Computed values

Task: estimate the DFT-r2SCAN result for LiCa$_{3}$La$_{3}$Mg$_{6}$Au$_{8}$Te$_{6}$ (P4/nmm, No. 129) (wavelength: 633, thickness: 10).
Answer: minimum ħω_p over polarizations 0.04 eV, second-largest principal plasma energy ħω_p as a fraction of the largest 1, spectral reflectance at 633 nm 65 %, −ε$_{1}$/ε$_{2}$ at 633 nm 0.89, lightness L* 81 and a* value -1